TiSnS4 [Pc], +2.4% biaxial strain in the (001) plane / DFT-PBEsol / longest center-to-vertex distance in the Ti coordination polyhedron: 2.932 Å / lattice strain perpendicular to the (001) planes: -1.650 %
TiSiO4 [Cmmm, #65], ε_biax = +1.6% in the (001) plane / DFT-PBE / longest center-to-vertex distance in the Ti coordination polyhedron: 2.064 Å / lattice strain perpendicular to the (001) planes: -0.841 %
TiZrO4 [Cmmm, #65], ε_biax = +0.5% in the (001) plane / DFT-PBEsol / longest center-to-vertex distance in the Ti coordination polyhedron: 1.993 Å / lattice strain perpendicular to the (001) planes: -0.330 %
PdPtTi2Si4 [Pm, #6], ε_biax = -1.2% in the (100) plane / DFT-PBE / longest center-to-vertex distance in the Ti coordination polyhedron: 3.042 Å / lattice strain perpendicular to the (100) planes: 2.043 %
Mo2Ti [Fmmm, #69] / DFT-PBE / longest center-to-vertex distance in the Ti coordination polyhedron: 2.775 Å
TiHfGe2Si2 [F222, #22], ε_biax = +0.8% in the (010) plane / DFT-PBE / longest center-to-vertex distance in the Ti coordination polyhedron: 2.926 Å / lattice strain perpendicular to the (010) planes: -0.219 %
TiVO4 [Cmmm], -2% uniaxial strain along [010] / DFT-PBE / longest center-to-vertex distance in the Ti coordination polyhedron: 1.979 Å / average lateral strain: 0.274 %
TiSe2O6 [P2_1/c, #14], ε_biax = -3% in the (100) plane / DFT-PBE / longest center-to-vertex distance in the Ti coordination polyhedron: 1.992 Å / lattice strain perpendicular to the (100) planes: 1.482 %
TiHfSi2 [Pmc2_1, #26], ε_biax = +0.75% in the (001) plane / DFT-PBE / longest center-to-vertex distance in the Ti coordination polyhedron: 2.810 Å / lattice strain perpendicular to the (001) planes: -0.638 %
NbTi2N3 [C2/m, #12], ε_biax = -3% in the (001) plane / DFT-PBEsol / longest center-to-vertex distance in the Ti coordination polyhedron: 2.123 Å / lattice strain perpendicular to the (001) planes: 2.764 %
TiWO4 [Cmmm, #65], under an applied pressure of 5 GPa / DFT-PBEsol / longest center-to-vertex distance in the Ti coordination polyhedron: 1.974 Å / relative change in volume ΔV/V_0: -1.854 %
TiZrHf2N4 [P2/m, #10], ε_biax = -1% in the (001) plane / DFT-PBEsol / longest center-to-vertex distance in the Ti coordination polyhedron: 2.197 Å / lattice strain perpendicular to the (001) planes: 0.859 %
FeTiO4 [C222, #21], +1.5% [110] uniaxial strain / DFT-PBEsol / longest center-to-vertex distance in the Ti coordination polyhedron: 1.981 Å / average lateral strain: -0.574 %
VTaTi2Si4 [Pmm2, #25], ε_biax = +1% in the (001) plane / DFT-PBE / longest center-to-vertex distance in the Ti coordination polyhedron: 2.955 Å
Ti2Cl3I3 [Amm2], +1% uniaxial strain along [100] / PBE+D3(BJ) / longest center-to-vertex distance in the Ti coordination polyhedron: 3.119 Å / average lateral strain: -0.146 %
Sr2HfTiO6 [Pmm2], +1.2% biaxial strain in the (001) plane / DFT-PBEsol / longest center-to-vertex distance in the Ti coordination polyhedron: 2.180 Å / lattice strain perpendicular to the (001) planes: -0.836 %